How well do first-principles methods describe Li2SrSiO4 (P3121)?

### Lattice constant c
| source | value | notes |
|---|---|---|
| DFT (PBEsol) | 12.42 Å | calculated |
| lab | 12.457 Å | - |

### Lattice constant a
| source | value | notes |
|---|---|---|
| DFT (PBEsol) | 5.012 Å | calculated |
| lab | 5.023 Å | - |